1. InSb3 [Cmcm]: r²SCAN+rVV10 ε′(633 nm) -17, dielectric loss factor ε″ at 633 nm wavelength 35
2. Sc2FeSnC [P4/mmm]: DFT-r2SCAN ε′(633 nm) 4.2, dielectric loss factor ε″ at 633 nm wavelength 14
3. Ca2Pd4SnSb3 [P-4m2]: DFT-r2SCAN ε′(633 nm) -6.8, dielectric loss factor ε″ at 633 nm wavelength 7.8
4. PtZnIn [F-43m]: DFT-r2SCAN ε′(633 nm) -19, dielectric loss factor ε″ at 633 nm wavelength 7.5
5. ScMgRu [Cmcm]: DFT-r2SCAN ε′(633 nm) 1.4, dielectric loss factor ε″ at 633 nm wavelength 18
6. Y2NiPtGa4 [Amm2]: DFT-r2SCAN ε′(633 nm) -0.98, dielectric loss factor ε″ at 633 nm wavelength 23
7. La5Ag5Zn2 [C2/m]: DFT-r2SCAN ε′(633 nm) -10, dielectric loss factor ε″ at 633 nm wavelength 12
8. Nb2Ru3In2 [R-3m]: DFT-r2SCAN ε′(633 nm) 14, dielectric loss factor ε″ at 633 nm wavelength 21
9. Sc2Co3Pt [R-3m]: DFT-r2SCAN ε′(633 nm) -6.6, dielectric loss factor ε″ at 633 nm wavelength 27
10. La2Ni2Al [Cmmm]: DFT-r2SCAN ε′(633 nm) -3.1, dielectric loss factor ε″ at 633 nm wavelength 22
11. Hf4GaAsN2 [P-6m2]: DFT-r2SCAN ε′(633 nm) 2.1, dielectric loss factor ε″ at 633 nm wavelength 19
12. PdPt3Au [C2/m]: DFT-r2SCAN ε′(633 nm) -22, dielectric loss factor ε″ at 633 nm wavelength 16
13. Sc2TaCo3 [Cmmm]: DFT-r2SCAN ε′(633 nm) 12, dielectric loss factor ε″ at 633 nm wavelength 16
14. Sc2HfC2 [R-3m]: DFT-r2SCAN ε′(633 nm) 5.8, dielectric loss factor ε″ at 633 nm wavelength 7.6
15. Sr2GaSi3 [Fmmm]: DFT-r2SCAN ε′(633 nm) 0.29, dielectric loss factor ε″ at 633 nm wavelength 4.2
16. La3In7 [Cmmm]: DFT-r2SCAN ε′(633 nm) -15, dielectric loss factor ε″ at 633 nm wavelength 23